{"formula": "LiNbCoAl", "sg": "#216", "xc": "DFT (PBEsol)", "remark": "doubtful", "static dielectric constant": 46.1}
{"formula": "Cu3TaS3Te", "sg": "R3m", "case": "-2% uniaxial strain along [1-100]", "xc": "DFT (PBEsol)", "mean electron effective mass [electron masses]": 1.12}